| Crystal | Space group | System | Method | Remark | Result |
|---|---|---|---|---|---|
| half-Heusler ScAuSn | F4̄3m | +3% uniaxial strain along [001], other dimensions held | DFT-r2SCAN | - | ΔE vs. the undeformed cell 8.940 meV per atom; uniaxial stress (+ tensile, − compressive) 4.093 GPa |
| In₄Al₂B₂Sb₃As₅ | Amm2 | +1.12% shear strain between [100] and [010] | DFT-PBEsol | - | ΔE vs. the undeformed cell 0.197 meV per atom; shear stress τ 0.221 GPa |
| Zr₂GeSiO₈ | I4̄ | -1.5% biaxial strain in the (110) plane | rigid-ion Morse (force field) | - | ΔE vs. the undeformed cell 6.585 meV per atom; average in-plane stress (tensile positive) -6.917 GPa |
| Ni₃Sn₄ | C2/m | +1.6% biaxial strain in the (010) plane | PET-OMAD-S (machine-learned potential) | - | ΔE vs. the undeformed cell 4.112 meV per atom; average in-plane stress (tensile positive) 2.338 GPa |
| ordered MoS₁.₂₅Se₀.₇₅ | Pm | -0.8% biaxial strain in the (001) plane | PET-OMAD-S+D3(BJ) (machine-learned potential) | - | ΔE vs. the undeformed cell 1.880 meV per atom; average in-plane stress (tensile positive) -2.213 GPa |
| Cd₆S₂SeTe₃ | Cm | -1% biaxial strain in the (001) plane | PET-MAD-S 1.6 (machine-learned potential) | - | ΔE vs. the undeformed cell 1.038 meV per atom; average in-plane stress (tensile positive) -0.552 GPa |
| HfZr₂TiO₈ | Cm | +0.75% biaxial strain in the (010) plane | PET-OMat-S+D3(BJ) (machine-learned potential) | - | ΔE vs. the undeformed cell 1.500 meV per atom; average in-plane stress (tensile positive) 2.326 GPa |
| Fe₂SbPSe₆ | - | freestanding sheet, +3% biaxial strain in its plane | SevenNet-l3i5 (machine-learned potential) | - | ΔE vs. the undeformed cell 8.041 meV per atom; average in-plane stress (tensile positive) 1.217 N/m |
| GeSi₅ | Pm | +1.2% shear strain between [010] and [001] | GFN1-xTB (tight binding) | - | ΔE vs. the undeformed cell 0.406 meV per atom; shear stress τ 0.478 GPa |
| MoAg₆ | Fm3̄m | -0.5% uniaxial strain along [111] | EAM (force field) | - | ΔE vs. the undeformed cell 0.185 meV per atom; uniaxial stress (+ tensile, − compressive) -0.623 GPa |
| FeCo2Si6 | P-3m1 | +2% uniaxial strain along [0001] | PET-OMat-S (machine-learned potential) | - | ΔE vs. the undeformed cell 2.463 meV per atom; uniaxial stress (+ tensile, − compressive) 2.884 GPa |
| M'-yttrium orthotantalate | P2/c | -2.25% biaxial strain in the (001) plane, other dimensions held | DFT-PBEsol | doubtful | ΔE vs. the undeformed cell 15.33 meV per atom |
| RuV₂NbO₈ | Cm | +1.5% uniaxial strain along [001] | PET-OMat-S (machine-learned potential) | - | ΔE vs. the undeformed cell 1.635 meV per atom; uniaxial stress (+ tensile, − compressive) 2.621 GPa |
| Hf₂ZrTiO₈ | P4̄2m | +2.4% biaxial strain in the (001) plane | MACE-MPA-0 (machine-learned potential) | - | ΔE vs. the undeformed cell 16.34 meV per atom; average in-plane stress (tensile positive) 9.546 GPa |
| Y₂Sc₂AlInN₆ | P2/m | -1.5% biaxial strain in the (001) plane | DFT-r2SCAN | - | ΔE vs. the undeformed cell 8.269 meV per atom; average in-plane stress (tensile positive) -7.045 GPa |
| BaSe₃ (barium triselenide) | P4̄2₁m | +1.5% uniaxial strain along [100] | DFT-PBEsol | - | ΔE vs. the undeformed cell 0.654 meV per atom; uniaxial stress (+ tensile, − compressive) 0.528 GPa |